When the (110) surface of CoSn2 (space group I4/mcm) is calculated with r2SCAN meta-GGA, the work function φ is 4.62 eV.
We ran r2SCAN+rVV10 on the (001) surface of Bi4InS7 (space group Cm) and found that its surface energy is 0.30 J m⁻².
When the (10-10) surface of Zr2Hf3Sc (space group #189) is calculated with r2SCAN meta-GGA, the surface energy is 1.76 J m⁻².
When InPtSc (space group #189) is calculated with r2SCAN meta-GGA, the bulk modulus B0 is 121 GPa.
We ran r2SCAN meta-GGA on AgZnGaS3 (space group Cm) and found that its density is 4.50 g cm⁻³, its energy relative to competing phases is 22 meV atom⁻¹ and its cohesive energy Ec is 3.40 eV/atom.
When Hf2NdF11 (space group #72) is calculated with HSE06 hybrid DFT (remark: 4f levels left out), the calculated smallest direct band-gap energy Eg,dir is 8.98 eV.
When the (011) surface of FeVAs2 (space group #26) is calculated with r2SCAN meta-GGA, the r²SCAN ΔE_ads(F) is -1.944 eV.
We ran HSE06+D3 on SiSe (space group Cmc21) and found that its E_f is -0.33 eV/atom.